First-principles data

Formula & Symmetry & Method & Distance to the next valence band [eV] \\
\hline
C$_7$H$_8$N$_4$ & #18 & r2SCAN+rVV10 & 0.00 \\